DFT results

crystal & space group & theory & remark & result \\
\hline
tetragonal Li-Ti-Pt compound LiTiPt$_2$ & #123 & GGA-PBEsol & doubtful & mean NN distance 2.636 Å \\
orthorhombic Fe-Co-Pd compound FeCo$_3$Pd & #44 & HSE & - & calculated bandgap 0.00 eV \\